We ran PBEsol on monoclinic ordered Mg$_{0.5}$Cd$_{0.5}$Te$_{0.5}$S$_{0.5}$ in Pm (remark: without LO-TO splitting) and found that its highest-frequency Γ mode without LO–TO splitting is 336 cm^-1.
We ran r2SCAN on tetragonal YPt$_2$NiB in P4/mmm (remark: without LO-TO splitting) and found that its highest-frequency Γ mode without LO–TO splitting is 495 cm^-1.